Formula & Space group & Case & Theory & Remark & Result \\
\hline
W5Nb3 & Pm & - & DFT-LDA & doubtful: it includes the strain energy of another functional's geometry & ΔHf 0.15 eV/atom \\
MgPtPd2 & P4/mmm & (001)-plane biaxial strain: +2% & optPBE-vdW & without LO-TO splitting & top zone-centre optical mode 247 cm⁻¹ \\
PtS & P42/mmc & -1.5% uniaxial strain along [100], other dimensions held & revTPSS & - & strain-induced change in total energy 2.596 meV/atom; σ (uniaxial, tension positive) -2.984 GPa \\
Ba2Ca2SiGeS8 & Pm & - & r2SCAN meta-GGA & - & ε∞ (isotropic average) 4.578; directionally averaged long-wavelength refractive index 2.140 \\
Ge2Sn5C & Pmm2 & - & HSE06 hybrid DFT & - & calculated electronic band gap 0.00 eV \\
Ti3MoIr2 & Cmmm & (001)-plane biaxial strain: +1% & DFT-LDA & - & volume per atom 14.5 Å³ per atom \\
Cu2CdSnSTe3 & Cm & at p = 0.5 GPa & DFT-LDA & - & calculated electronic band gap 0.00 eV \\
Mg2Zr2Al & I4/mmm & - & HSE06 hybrid DFT & - & ΔHf -0.21 eV/atom \\
half-Heusler NbIrSn & - & - & DFT (PBEsol) & doubtful & hole effective mass (harmonic mean over directions) 0.380 m_0 \\
SnPb3STeSe2 & Pmm2 & under uniaxial strain of +1% in the [100] direction & DFT (PBEsol) & - & strain-induced change in total energy 0.498 meV/atom; σ (uniaxial, tension positive) 0.554 GPa \\
Rb2CaCl2I2 & I4/mmm & - & HSE06 hybrid DFT & - & volume per atom 39.3 Å³ per atom \\
YWO4 & Cmmm & - & DFT (PBEsol) & - & ΔHf -2.66 eV/atom \\